DFT results

According to r2SCAN meta-GGA, YbIn2P2 [R-3m, No. 166] has an ε2^inter(0.5 eV) of 7.4, an ε2^inter(0.75 eV) of 8.2, an ε2^inter(1 eV) of 9.6, an ε2^inter(1.25 eV) of 9.5, an ε2^inter(1.5 eV) of 4.7 and an ε2^inter(2 eV) of 3.7.

According to r2SCAN meta-GGA, ordered Ba0.5Sr0.5RuGe [P4mm, No. 99] has an ε2^inter(0.5 eV) of 5.8, an ε2^inter(0.75 eV) of 32, an ε2^inter(1 eV) of 31, an ε2^inter(1.25 eV) of 24, an ε2^inter(1.5 eV) of 20 and an ε2^inter(2 eV) of 12.

At the r2SCAN meta-GGA level, Ni7Sn2SiP2 [I4/mmm] shows an ε2^inter(3 eV) of 11 and an ε2^inter(5 eV) of 7.0.

According to r2SCAN meta-GGA, Ti3Ru2Zn [P4/mmm, No. 123] has an ε2^inter(0.5 eV) of 43, an ε2^inter(0.75 eV) of 30, an ε2^inter(1 eV) of 31, an ε2^inter(1.25 eV) of 31, an ε2^inter(1.5 eV) of 32 and an ε2^inter(2 eV) of 30.

According to r2SCAN meta-GGA, Mn2FePt [I-4m2, No. 119] has an ε2^inter(3 eV) of 21 and an ε2^inter(5 eV) of 7.7.

At the r2SCAN meta-GGA level, Pd5Sb [Cmmm, No. 65] shows an ε2^inter(3 eV) of 11 and an ε2^inter(5 eV) of 5.7.

According to r2SCAN meta-GGA, Ta5Ge3C [P63/mcm] has an ε2^inter(3 eV) of 18 and an ε2^inter(5 eV) of 12.

According to r2SCAN+rVV10, Pr9Sb5O5 [P4/n, No. 85] has an ε2^inter(3 eV) of 8.4 and an ε2^inter(5 eV) of 8.0.

According to r2SCAN meta-GGA, LuBe13 [Fm-3c, No. 226] has an ε2^inter(3 eV) of 14 and an ε2^inter(5 eV) of 12.

At the r2SCAN meta-GGA level, ordered Mg2RhSn0.5Ge0.5 [P-6m2, No. 187] shows an ε2^inter(3 eV) of 7.9 and an ε2^inter(5 eV) of 8.0.

At the r2SCAN+rVV10 level, La4P2Te [R-3m, No. 166] shows an ε2^inter(0.5 eV) of 9.7, an ε2^inter(0.75 eV) of 11, an ε2^inter(1 eV) of 13, an ε2^inter(1.25 eV) of 11, an ε2^inter(1.5 eV) of 7.4 and an ε2^inter(2 eV) of 4.7.

At the r2SCAN meta-GGA level, ordered NiGa0.5Al0.5 [P4/mmm, No. 123] shows an ε2^inter(3 eV) of 10 and an ε2^inter(5 eV) of 7.4.

At the r2SCAN meta-GGA level, Pd2Cu3Ag2 [C2/m, No. 12] shows an ε2^inter(3 eV) of 9.4 and an ε2^inter(5 eV) of 4.8.

According to r2SCAN meta-GGA, La2YGaN [P4/mmm] has an ε2^inter(0.5 eV) of 4.6, an ε2^inter(0.75 eV) of 11, an ε2^inter(1 eV) of 23, an ε2^inter(1.25 eV) of 27, an ε2^inter(1.5 eV) of 37 and an ε2^inter(2 eV) of 17.

According to r2SCAN meta-GGA, cubic Laves phase LaOs2 has an ε2^inter(3 eV) of 18 and an ε2^inter(5 eV) of 11.

According to r2SCAN+rVV10, Y5GaTe4 [I4/m] has an ε2^inter(0.5 eV) of 12, an ε2^inter(0.75 eV) of 5.6, an ε2^inter(1 eV) of 4.4, an ε2^inter(1.25 eV) of 8.6, an ε2^inter(1.5 eV) of 11 and an ε2^inter(2 eV) of 8.2.

According to r2SCAN+rVV10, Ag4Bi3GeTe8 [R-3m, No. 166] has an ε2^inter(0.5 eV) of 9.8, an ε2^inter(0.75 eV) of 7.2, an ε2^inter(1 eV) of 2.6, an ε2^inter(1.25 eV) of 4.3, an ε2^inter(1.5 eV) of 17 and an ε2^inter(2 eV) of 63.

According to r2SCAN meta-GGA, Mg3AlSn2 [Cmmm] has an ε2^inter(3 eV) of 15 and an ε2^inter(5 eV) of 2.2.

According to r2SCAN meta-GGA, Zr6P5 [C2/m, No. 12] has an ε2^inter(3 eV) of 11 and an ε2^inter(5 eV) of 8.4.

According to r2SCAN meta-GGA, Mg3Au2Zn7 [R-3m] has an ε2^inter(0.5 eV) of 92, an ε2^inter(0.75 eV) of 93, an ε2^inter(1 eV) of 86, an ε2^inter(1.25 eV) of 68, an ε2^inter(1.5 eV) of 42 and an ε2^inter(2 eV) of 26.

According to r2SCAN meta-GGA, Sc4CuAu2Ga [R-3m, No. 166] has an ε2^inter(3 eV) of 10 and an ε2^inter(5 eV) of 8.3.

According to r2SCAN meta-GGA, D011 NiAl3 has an ε2^inter(0.5 eV) of 61, an ε2^inter(0.75 eV) of 36, an ε2^inter(1 eV) of 33, an ε2^inter(1.25 eV) of 42, an ε2^inter(1.5 eV) of 42 and an ε2^inter(2 eV) of 26.

At the r2SCAN meta-GGA level, RuSbTe [Pmn21, No. 31] shows an ε2^inter(3 eV) of 19 and an ε2^inter(5 eV) of 12.

According to r2SCAN meta-GGA, Hf4CuC2 [Cmcm, No. 63] has an ε2^inter(0.5 eV) of 48, an ε2^inter(0.75 eV) of 31, an ε2^inter(1 eV) of 25, an ε2^inter(1.25 eV) of 27, an ε2^inter(1.5 eV) of 21 and an ε2^inter(2 eV) of 12.